Calculated properties

formula  space group  case  theory  remark  result
LaCu2GaSn  P4/nmm  (100) surface, 6.6 Å film  r²SCAN  doubtful: the cells may differ in a second way, such as a distortion that only some of them made, so their differences needn't come from the stated change  surface energy σ 1.28 J/m^2
(112̄0) MgBiO₃ surface  R3̄  11.1-Å-thick slab  HISS+SOC  -  VBM depth below vacuum 7.04 eV
hexagonal zinc sulfide  -  point defect Nb_Zn, 1 in every 18 substituted  r²SCAN  -  unit cell dimension a 3.833 Å; lattice parameter c 6.241 Å; mean dopant-site bond length (CN = 4) 2.469 Å; relative variation of the volume per atom 1.376 %
VCu₂  Cmcm  -  PET-OMat-S (machine-learned potential)  -  Debye temperature from elastic constants 345.7 K
Mg₂NbSb₃  Cmcm  -  TASK  -  reflectance at 589 nm 48.69 %; k (589 nm) 2.719; n at 193 nm 1.491; k (193 nm) 2.228
(112̄0) Ti₂CoNi₂Si₄ surface  P3m1  7.7-Å-thick slab  BEEF-vdW  doubtful: it includes the strain energy of another functional's geometry  surface energy σ 2.02 J/m^2
Cs2VF4  I4/mmm  (001) surface, 14.6 Å film  GGA-PBEsol  not the ground state  surface energy σ 0.08 J/m^2
Co₃PtPd₂  C2/m  -  r²SCAN  -  net magnetic moment μ 1.16 Bohr magnetons per atom
Ag₂GeSbS₄  Pmn2₁  point defect Bi_Sb, 1 in every 4 substituted  r²SCAN  doubtful: the k-mesh, or the interpolation on it, may be too coarse  unit cell dimension a 9.781 Å; lattice constant b 6.210 Å; lattice parameter c 6.013 Å; mean dopant-site bond length (CN = 4) 2.782 Å; relative variation of the volume per atom 1.129 %
AlB2-type TiB2  P6/mmm  -  WC  -  density of states N(E) averaged over approximately EF ± 0.4 eV 0.138 states/eV per atom
In₃AsSSe₂  Pmn2₁  -  GGA-PBEsol  -  bulk modulus K 25 GPa
(1 0 0) FrPbBi surface  Imm2  10.3-Å-thick slab  GGA-PBEsol  -  surface energy σ 0.18 J/m^2
ordered Zr₀.₇₅Ti₀.₂₅N  P1̄  point defect O_N (next to 1 Ti and 5 Zr), 1 in every 16 substituted  HSE06  -  density of states N(E) averaged over approximately EF ± 0.4 eV 0.310 states/eV per atom
lead palladium oxide (PbPdO₂)  Imma  point defect Cr_Pd, 1 in every 8 substituted  r2SCAN+rVV10  -  density of states N(E) averaged over approximately EF ± 0.4 eV 0.085 states/eV per atom; degree of spin polarisation around EF 15.31 %; net μ_spin per cell 3.969 μB; largest on-site spin moment 3.012 μB
Sr₆Sn₂O  P3̄m1  -  r²SCAN  -  Voigt–Reuss–Hill shear modulus 19.13 GPa; Young's modulus (Voigt–Reuss–Hill average) 47.78 GPa; C11 70.04 GPa; C12 14.76 GPa; C13 11.31 GPa; C33 71.00 GPa
TaIr  Pmma  Cu substituting for Ir (site 1 of 2), 1 in 12  GGA-PBEsol  -  density of states N(E) averaged over approximately EF ± 0.4 eV 0.758 states/eV per atom